Benchmark for Sr3(AsO4)2 (R-3m)

Formation energy
- calculated, SevenNet-0 (machine-learned potential): -2.313 eV/atom
- calculated, PBEsol: -2.369 eV/atom
- calculated, rev-vdW-DF2: -2.465 eV/atom
- calculated, PBE: -2.272 eV/atom
- calculated, HSE06: -2.365 eV/atom
- calculated, r2SCAN: -2.519 eV/atom
- calculated, r²SCAN+D3(BJ)-ATM: -2.565 eV/atom
- calculated, the RPA on formation and cohesion (on r²SCAN's orbitals): -2.61 eV/atom
- calculated, r²SCAN+rVV10: -2.584 eV/atom
- expt.: -761 kcal/mol, or -2.538 eV/atom (formation enthalpy, precipitated)